First-principles data

In₁₀GaPb in C2 | r2SCAN meta-GGA | DOS within ~0.4 eV of EF 0.448 states/eV per atom
HfTi₂TaO₈ in Cmmm | DFT-LDA (remark: doubtful) | DOS within ~0.4 eV of EF 0.381 states/eV per atom
Co₃Ni₂Si₁₀ in R3̄m, -3% strain applied along the [11̄00] axis | optB88-vdW | DOS within ~0.4 eV of EF 0.235 states/eV per atom
TaFe2 in P63/mmc | SCAN | DOS within ~0.4 eV of EF 0.947 states/eV per atom | spin polarisation near the Fermi level -6.75 % | largest on-site spin moment 2.232 Bohr magnetons
FePt₂Cu in Pmmm, -2% strain applied along the [010] axis | DFT (PBE) | DOS within ~0.4 eV of EF 0.680 states/eV per atom | largest on-site spin moment 3.163 Bohr magnetons
AgCu5Sn2 in Pm, +1% biaxial strain in the (100) plane | DFT (PBEsol) | DOS within ~0.4 eV of EF 0.259 states/eV per atom | E(ε) − E(0) 1.050 meV per atom | average in-plane stress (σxx + σyy)/2 (tensile > 0) 1.374 GPa
VSnSe₄ in P2/m | PBE+rVV10L | DOS within ~0.4 eV of EF 0.608 states/eV per atom | largest on-site spin moment 1.074 Bohr magnetons
Ti₃CoSi₈ in Pm3̄m, lattice fixed to that of CoNi₃Si₈ | WC | DOS within ~0.4 eV of EF 0.570 states/eV per atom
Mo3ReS5Se3 in Cm, +2.4% biaxial strain in the (100) plane | PBE+D3(BJ) (remark: doubtful) | DOS within ~0.4 eV of EF 0.277 states/eV per atom
HfVS₄ in P2₁/c | DFT (PBE) | DOS within ~0.4 eV of EF 0.411 states/eV per atom | spin polarisation near the Fermi level 83.31 % | largest on-site spin moment 1.445 Bohr magnetons
NbRe₃S₄Se₄ in Pm | AM05 | DOS within ~0.4 eV of EF 0.219 states/eV per atom
ordered Sb₂Se₀.₇₅Te₀.₂₅ in P3m1, lattice fixed to that of Bi₈Se₃Te | DFT (PBE) (remark: doubtful) | DOS within ~0.4 eV of EF 0.473 states/eV per atom
HfZrTa₂Te₈ in P2/m, +2.4% strain applied along the [010] axis | PBE+D3(BJ) | DOS within ~0.4 eV of EF 0.478 states/eV per atom | E(ε) − E(0) 3.744 meV per atom | uniaxial tensile stress (negative in compression) 1.724 GPa
fcc NbH₂ | DFT (PBEsol) | DOS within ~0.4 eV of EF 0.337 states/eV per atom | maximum zone-centre vibrational frequency of the computational cell 1390 cm-1
Ca2FeSbO6 in P21/m | DFT (PBE) (remark: not the ground state) | DOS within ~0.4 eV of EF 0.190 states/eV per atom | spin polarisation near the Fermi level -46.10 % | largest on-site spin moment 3.821 Bohr magnetons
SnW₂MoS₈ in P3m1, -1% strain applied along the [112̄0] axis | optB88-vdW | DOS within ~0.4 eV of EF 0.073 states/eV per atom
TaNbC2 in P-6m2, on the lattice of TaNbN2 | DFT (PBEsol) | DOS within ~0.4 eV of EF 0.694 states/eV per atom
Ga₄B₂N₃As₃ in Cm, lattice fixed to that of Ga₄B₂N₃Sb₃ | DFT (PBEsol) | DOS within ~0.4 eV of EF 0.255 states/eV per atom
ordered Ta₀.₂₅Nb₀.₇₅O₂ in Pmmm, (001) plane strained biaxially by +1.5% | DFT (PBEsol) | DOS within ~0.4 eV of EF 0.492 states/eV per atom | E(ε) − E(0) 8.854 meV per atom | average in-plane stress (σxx + σyy)/2 (tensile > 0) 8.246 GPa
FeNi2Te4 in Fd-3m | WC | DOS within ~0.4 eV of EF 0.604 states/eV per atom
Mo₇CrN₈ in P3m1, (0001) plane strained biaxially by +3.6% | BLYP (remark: doubtful: the average over energy may be far from the value at the Fermi level itself, and can even change the other way) | DOS within ~0.4 eV of EF 0.460 states/eV per atom
HfV₂TiO₈ in Pm, at a pressure of 8 GPa | DFT (PBEsol) | DOS within ~0.4 eV of EF 0.392 states/eV per atom | spin polarisation near the Fermi level 92.01 % | largest on-site spin moment 1.022 Bohr magnetons
NbSiC₂ in P3m1, P3m1-type order, 12% pairs of dissimilar atoms | DFT (PBE) | DOS within ~0.4 eV of EF 0.243 states/eV per atom
L12 Pt3Ni in Pm-3m, -0.5% biaxial strain in the (001) plane | DFT (PBE) | DOS within ~0.4 eV of EF 1.456 states/eV per atom | largest on-site spin moment 0.865 Bohr magnetons | E(ε) − E(0) 0.637 meV per atom | average in-plane stress (σxx + σyy)/2 (tensile > 0) -1.453 GPa
CaNi2Se4 in Fd-3m | DFT (PBEsol) | DOS within ~0.4 eV of EF 0.798 states/eV per atom | spin polarisation near the Fermi level 14.53 % | largest on-site spin moment 0.309 Bohr magnetons
Sn₂Ge₃Si₇ in Cm, +1.5% strain applied along the [001] axis | DFT (PBEsol) | DOS within ~0.4 eV of EF 0.194 states/eV per atom | E(ε) − E(0) 2.029 meV per atom | uniaxial tensile stress (negative in compression) 1.951 GPa
InNaO in P4/mmm | PW91 | DOS within ~0.4 eV of EF 0.238 states/eV per atom | maximum zone-centre vibrational frequency of the computational cell 317.4 cm-1
MgTi2O4 in Fd-3m, +2% biaxial strain in the (001) plane, other dimensions held | DFT (PBEsol) | DOS within ~0.4 eV of EF 0.609 states/eV per atom | spin polarisation near the Fermi level 10.78 % | largest on-site spin moment 0.174 Bohr magnetons
ordered Zr₀.₅Ti₀.₅Ge in Pmma, +2% equibiaxial strain in (001), other strain components zero | SCAN | DOS within ~0.4 eV of EF 0.486 states/eV per atom
TaAl₅ in R3̄c | DFT (PBEsol) | DOS within ~0.4 eV of EF 0.273 states/eV per atom
Pd3Ni4 in R3m, spins alternating (11-20) planes | DFT (PBEsol) (remark: doubtful) | DOS within ~0.4 eV of EF 1.855 states/eV per atom
Ti₂TaMoAl₁₂ in P4/mmm, under +1.5% shear between [110] and [001] | DFT-LDA | DOS within ~0.4 eV of EF 0.356 states/eV per atom